Simulation summary

crystal	case	theory	remark	result
missing O atom with 2 H atoms added, near the boundary of amorphous Al<sub>2</sub>O<sub>3</sub> on amorphous InGaZn<sub>4</sub>O<sub>7</sub>	d<sub>int</sub> = 2.2 Å (in a-InGaZn<sub>4</sub>O<sub>7</sub>, from interface #1)	r2SCAN	one site in one model; one charge is only metastable; the glass itself may hold the carrier; the same calculation in HSE06 missed its lab check	+2/0 CTL referenced to the VBM of amorphous InGaZn<sub>4</sub>O<sub>7</sub> 1.53 eV
an O vacancy with added N near the interface of amorphous HfO2 on amorphous InGaZn4O7	6.7 Å into the amorphous InGaZn4O7 from interface 1	HSE06	one site in one model; a metastable level; the glass itself may hold the carrier; this method missed its lab check	0/-1 CTL referenced to the VBM of amorphous InGaZn<sub>4</sub>O<sub>7</sub> 1.55 eV